## orthorhombic Cu₂Fe₃Co₃ in #65
PBEsol results
net moment: 1.6 μB per atom

## TiMnCo4Sn2 in P4/nmm
LDA results
net moment: 0.9 μB per atom